Calculated properties

Compound  Case  Functional  Remark  Result
Al(CH3)I2 adsorbed on Al-terminated Al3Ti(110)  -  RPBE//rev-vdW-DF2  the same calculation in rev-vdW-DF2 missed its lab check; some starts fell apart, so it may be short-lived  adsorption energy, with more negative values meaning stronger binding -1.04 eV; reaction energy to form it from solid aluminum and gaseous CH<sub>4</sub>, HI and H<sub>2</sub> -2.28 eV
Ru(dmbd)(CO)3 adsorbed on Ru(10-15)  dmbd: 2,3-dimethylbutadiene  optB88-vdW//rev-vdW-DF2  the same calculation in rev-vdW-DF2 missed its lab check  adsorption energy, with more negative values meaning stronger binding -3.84 eV; reaction energy to form it from solid ruthenium and gaseous CH<sub>4</sub>, H<sub>2</sub>O and H<sub>2</sub> 7.02 eV
Al(C<sub>2</sub>H<sub>5</sub>)Cl<sub>2</sub> adspecies on the Al termination of RuAl(100)  -  optB88-vdW//rev-vdW-DF2  the same calculation in rev-vdW-DF2 missed its lab check  adsorption energy, with more negative values meaning stronger binding -2.34 eV; reaction energy to form it from solid aluminum and gaseous CH<sub>4</sub>, HCl and H<sub>2</sub> -3.35 eV
EtNH2 adsorbed on bare anatase TiO2(101)  coverage 0.86 per nm², intact  r2SCAN+rVV10  -  E<sub>ad</sub> (negative values indicate attraction to the surface) -1.52 eV
1,2,4-triazole adsorbed on bare Mo(110)  non-dissociative adsorption, θ = 0.89 nm⁻²  rev-vdW-DF2  the same calculation in r2SCAN+rVV10 missed its lab check  E<sub>ad</sub> (negative values indicate attraction to the surface) -2.12 eV
SiMe3Cl adsorbed on hydroxylated monoclinic HfO2(001), with 7.6 bridging OH per nm²  non-dissociative adsorption, θ = 0.95 nm⁻²  rev-vdW-DF2//r2SCAN+rVV10  not checked against measurements; at best metastable, as a reacted form is lower in r2SCAN+rVV10  E<sub>ad</sub> (negative values indicate attraction to the surface) -0.54 eV
H<sub>2</sub>S adsorption on SH- and H-covered Ge(100)-2×1, one SH and one H per dimer, all SH on the same side of the row  non-dissociative adsorption, θ = 0.78 nm⁻²  RPBE-D3//r2SCAN+rVV10  not checked against measurements  E<sub>ad</sub> (negative values indicate attraction to the surface) -0.28 eV
CH3F adsorbed on amorphous SiO2 with 4.1 OH per nm²  coverage 0.69 per nm², intact  RPBE-D3//r2SCAN+rVV10  the same calculation in r2SCAN+rVV10 missed its lab check; one small patch, and a learned potential made the glass; the surface is metastable, as it has a lower form  E<sub>ad</sub> (negative values indicate attraction to the surface) -0.50 eV